Calculated properties

Within HSE, B_{Si}-P_{Si} in alpha-quartz SiO2 (net magnetization 0 μB (q = 0), 1 μB (q = -1), metastable geometry for q = 0) (remark: one charge is never the lowest (negative U); such values missed their lab check) is found to have an E_rel (q = 0, from the q = -1 geometry) of 3.68 eV, an electron–phonon coupling strength (Huang–Rhys factor) in charge state 0, from the geometry of charge state -1 of 84, an energy of the effective phonon mode at charge 0, 1D configuration coordinate for the 0/-1 transition of 41 meV, an energy of the effective phonon mode at charge -1, 1D configuration coordinate for the 0/-1 transition of 43 meV and a full width at half maximum of the emission band at 0 K for hole capture at charge -1 of 0.85 eV.

Within DD-r2SCAN, a Ga_{As} center in zinc-blende GaAs (μ_tot(q = -1) = 1 μB, μ_tot(q = -2) = 0 μB) (remark: such values missed their lab check) is found to have an E_rel (q = -1, from the q = -2 geometry) of 0.18 eV, an electron–phonon coupling strength (Huang–Rhys factor) in charge state -1, from the geometry of charge state -2 of 11, an energy of the effective phonon mode at charge -1, 1D configuration coordinate for the -1/-2 transition of 16 meV, an E_rel (q = -2, from the q = -1 geometry) of 0.24 eV, an electron–phonon coupling strength (Huang–Rhys factor) in charge state -2, from the geometry of charge state -1 of 12 and an energy of the effective phonon mode at charge -2, 1D configuration coordinate for the -1/-2 transition of 20 meV.

A Co_{C} center in diamond (C) (μ_tot(q = 0) = 1 μB, μ_tot(q = -1) = 2 μB) was studied in r²SCAN (remark: such values missed their lab check), where its E_rel (q = 0, from the q = -1 geometry) equals 0.21 eV, its electron–phonon coupling strength (Huang–Rhys factor) in charge state 0, from the geometry of charge state -1 equals 4.0, its energy of the effective phonon mode at charge 0, 1D configuration coordinate for the 0/-1 transition equals 51 meV, its E_rel (q = -1, from the q = 0 geometry) equals 0.20 eV, its electron–phonon coupling strength (Huang–Rhys factor) in charge state -1, from the geometry of charge state 0 equals 3.9 and its energy of the effective phonon mode at charge -1, 1D configuration coordinate for the 0/-1 transition equals 51 meV.

Within HSE, F on O's site in monoclinic ZrO2 in P21/c (on the O site with 3 Zr neighbours at a mean 2.09 Å, net spin 0 μB at charge +1 and 1 μB at charge 0) (remark: from an extrapolated curve; such values missed their lab check) is found to have an E_rel (q = 0, from the q = +1 geometry) of 0.58 eV and an electron–phonon coupling strength (Huang–Rhys factor) in charge state 0, from the geometry of charge state +1 of 12.

Within DD-r2SCAN, V_{Hf}-V_{O} in monoclinic HfO2 (O site with 3 Hf ligands, mean bond length 2.08 Å, net spin moment 0 μB when the charge is -2 and 1 μB when it is -3, metastable geometry at charge -2) (remark: such values missed their lab check) is found to have an E_rel (q = -2, from the q = -3 geometry) of 1.26 eV, an electron–phonon coupling strength (Huang–Rhys factor) in charge state -2, from the geometry of charge state -3 of 41, an energy of the effective phonon mode at charge -2, 1D configuration coordinate for the -2/-3 transition of 26 meV, an E_rel (q = -3, from the q = -2 geometry) of 1.17 eV, an electron–phonon coupling strength (Huang–Rhys factor) in charge state -3, from the geometry of charge state -2 of 39 and an energy of the effective phonon mode at charge -3, 1D configuration coordinate for the -2/-3 transition of 25 meV.

Interstitial N in wurtzite AlN in P63mc (net spin 0 μB at charge +3 and 1 μB at charge +2) was studied in DD-r2SCAN (remark: such values missed their lab check), where its E_rel (q = +3, from the q = +2 geometry) equals 1.18 eV, its electron–phonon coupling strength (Huang–Rhys factor) in charge state +3, from the geometry of charge state +2 equals 15, its energy of the effective phonon mode at charge +3, 1D configuration coordinate for the +3/+2 transition equals 76 meV, its E_rel (q = +2, from the q = +3 geometry) equals 1.79 eV, its electron–phonon coupling strength (Huang–Rhys factor) in charge state +2, from the geometry of charge state +3 equals 19 and its energy of the effective phonon mode at charge +2, 1D configuration coordinate for the +3/+2 transition equals 91 meV.

A Cl_{Se} center in 2H-WSe2 (μ_tot(q = +1) = 0 μB, μ_tot(q = 0) = 1 μB) was studied in DD-r2SCAN (remark: such values missed their lab check), where its E_rel (q = +1, from the q = 0 geometry) equals 0.36 eV, its electron–phonon coupling strength (Huang–Rhys factor) in charge state +1, from the geometry of charge state 0 equals 14, its energy of the effective phonon mode at charge +1, 1D configuration coordinate for the +1/0 transition equals 26 meV, its energy of the effective phonon mode at charge 0, 1D configuration coordinate for the +1/0 transition equals 14 meV and its full width at half maximum of the emission band at 0 K for hole capture at charge 0 equals 0.21 eV.

Within HSE, a H_{i} center in rock-salt MgO (μ_tot(q = 0) = 1 μB, μ_tot(q = -1) = 0 μB) (remark: one charge is never the lowest (negative U); such values missed their lab check) is found to have an E_rel (q = 0, from the q = -1 geometry) of 1.83 eV, an electron–phonon coupling strength (Huang–Rhys factor) in charge state 0, from the geometry of charge state -1 of 28, an energy of the effective phonon mode at charge 0, 1D configuration coordinate for the 0/-1 transition of 61 meV, an E_rel (q = -1, from the q = 0 geometry) of 2.04 eV, an electron–phonon coupling strength (Huang–Rhys factor) in charge state -1, from the geometry of charge state 0 of 29 and an energy of the effective phonon mode at charge -1, 1D configuration coordinate for the 0/-1 transition of 66 meV.

Si on B's site in BN in F-43m (net spin 1 μB at charge 0 and 0 μB at charge -1) was studied in DD-r2SCAN (remark: one charge is never the lowest (negative U); from an extrapolated curve; such values missed their lab check), where its E_rel (q = -1, from the q = 0 geometry) equals 3.02 eV and its electron–phonon coupling strength (Huang–Rhys factor) in charge state -1, from the geometry of charge state 0 equals 33.

Within HSE, a Sb_{Cd} center in zinc-blende CdTe (μ_tot(q = +1) = 0 μB, μ_tot(q = 0) = 1 μB) (remark: from an extrapolated curve; such values missed their lab check) is found to have an E_rel (q = 0, from the q = +1 geometry) of 0.73 eV.

Cu_{Zn}-V_{O} in wurtzite ZnO (μ_tot(q = +1) = 0 μB, μ_tot(q = 0) = 1 μB) was studied in r²SCAN (remark: one charge is never the lowest (negative U); such values missed their lab check), where its E_rel (q = +1, from the q = 0 geometry) equals 1.23 eV.

A Sb_{La} center in A-La2O3 (μ_tot(q = 0) = 0 μB, μ_tot(q = -1) = 1 μB) was studied in DD-r2SCAN (remark: one charge is never the lowest (negative U); such values missed their lab check), where its E_rel (q = 0, from the q = -1 geometry) equals 2.13 eV, its electron–phonon coupling strength (Huang–Rhys factor) in charge state 0, from the geometry of charge state -1 equals 72, its energy of the effective phonon mode at charge 0, 1D configuration coordinate for the 0/-1 transition equals 27 meV and its energy of the effective phonon mode at charge -1, 1D configuration coordinate for the 0/-1 transition equals 19 meV.